Computed values

formula; space group; theory; mixing energy relative to Bi2AsS2 and Bi2AsSe2 in the C2/m structure [meV per atom]
Bi2AsSeS; C2/m; PBEsol0; -0.065